bixbyite In2O3(001) capped with amorphous Al2O3, added Mg atom (bonded to 5 O at 2.10 to 2.22 Å and 1 H at 2.14 Å; 3.7 Å into the bixbyite In2O3 from the interface) at Mg on In's site with added H (charge 0; 3.8 Å into the bixbyite In2O3 from the interface) in a stack by PBEsol ΔSCF on HSE06 geometries (remark: atoms' shifts narrowly missed their lab check; one small model of the interface) → core-level Mg 2p binding energy (from the valence band maximum of bixbyite In2O3, calibrated to one measured line) 47.69 eV